Simulation summary

crystal & theory & λe-ph & electronic mean free path ℓ at 300 K [nm] & expt. \\
\hline
platinum (Pt) & DFT (PBEsol) & 0.548 & 5.817 & electron–phonon coupling constant = 0.6 (empirical, from tunnelling, Tc and specific heat) \\